Computed values

compound & case & functional & remark & O K-edge absorption cross section at the 1st of 4 peaks [Mb] & O K-edge XAS intensity at the top of peak 2 of 4 (as a cross section) [Mb] & O K-edge absorption cross section at the 3rd of 4 peaks [Mb] & oxygen K-edge X-ray absorption cross section at peak 4 of 4 [Mb] \\
\hline
a-In–Ga–Zn–O with cation ratio In:Ga:Zn = 3:2:1 & O atom (neighbours Ga at 1.88 Å (which has 6 O), Ga at 1.92 Å (5 O), Zn at 1.94 Å (4 O), Zn at 2.37 Å (5 O)), pristine, quenched model 6, 1 eV broadening, energies calibrated against the measured ZnO peak & r2SCAN with half a core hole & not checked against measurements; a learned potential made the glass & 1.32 & 1.04 & 0.86 & 0.60 \\